First-principles data

When Hf$_3$Se$_2$ (P6$_3$/mmc) is calculated with r²SCAN+D4, the bulk modulus B$_0$ is 131 GPa.
When V2AlC MAX phase (P63/mmc) is calculated with GGA-PBEsol, the volume per atom is 11.7 Å3/atom.
We ran r²SCAN on interstitial B in Hf2TiC3 (P-3m1) and found that its change in total magnetization of the cell upon insertion of one B atom is 0.00 μB.
When the (31-3) surface of Er2Pd5Au5 (C2/m) is calculated with RPBE, the surface energy per unit area is 0.86 J/m².
We ran r²SCAN+U on the BaV$_4$O$_9$(100) surface (P2/c) and found that its H$_2$O adsorption energy (ΔE$_{ads}$) at a cationic metal or metalloid center is -0.91 eV, its CO adsorption energy (ΔE$_{ads}$) at a cationic metal or metalloid center is -0.17 eV and its cation-site adsorption energy of CO relative to that of H$_2$O is 0.74 eV.
We ran r²SCAN on the Hf$_3$Ge(121) surface (P4$_2$/n) and found that its WF is 3.93 eV.
We ran r²SCAN+rVV10 on NbSe5 (P-1) (no spin) and found that its density ρ is 5.28 g/cm3 and its atomization energy per atom is 3.86 eV atom⁻¹.
We ran r²SCAN on a He interstitial in Sc$_3$Ge$_4$ (Cmcm) and found that its interstitial helium binding energy is -2.19 eV, its relaxation volume of one He interstitial is 7.6 Å^3 and its change in total magnetization of the cell upon insertion of one He atom is 0.00 μB.